Q: What does PBEsol give for polar orthorhombic (Pca21) ZrO2 with In on 6.25% of the cation sites and compensating vacancies on 1.56% of the O sites ((001) film at 0% biaxial strain, one quasi-random Zr30In2O63 cell, uniform polarization reversal with oxygen crossing the cation planes, through Pbcm) (remark: the same calculation in r2SCAN+rVV10 missed its lab check; real films switch at far lower fields)?
A: The intrinsic switching field from the maximum slope of the energy path, forward is 16.9 MV/cm and the intrinsic coercive field from the maximum slope of the switching path, backward is 14.8 MV/cm.

Q: What does DD-RSH-CAM give for As_O in ordered inverse spinel Zn₂SnO₄ (P4₁22, #91) (on the 8d site with 3 Zn + 1 Sn neighbours at a mean 2.04 Å) (remark: a lower state may be missing; the host's gap may be too wide; this method missed its lab check)?
A: The (+1/0) donor level above the valence band is 3.36 eV, the donor ionization energy (+1/0) is 1.42 eV, the acceptor ionization energy (0/-1) is 3.98 eV and the (0/-1) acceptor level below the conduction band is 0.80 eV.